DFT results

Calculations on an orthorhombic NbTiO4(010) slab (Cmmm, No. 65) (13.6 Å film) with r²SCAN yield a vacuum work function of 4.3 eV.
Calculations on monoclinic SnPtS4 (P2/m, No. 10) with GGA-PBE yield a computed electronic band gap of 0.7 eV.